First-principles data

GaN:Zr (P6_3mc, N_Zr = 6.1×10²⁰ cm⁻³, substitutional on 1.39% of the Ga sublattice), periodic neutral impurities, r2SCAN lattice of the undoped host, spin-orbit coupling neglected; r²SCAN (remark: not checked against measurements); calculated undoped band-gap energy E_g0 2.326 eV